Computed values

According to AM05, SrCuO2 (space group Cmcm) has a DOS within ~0.4 eV of E_F of 0.176 states/eV per atom.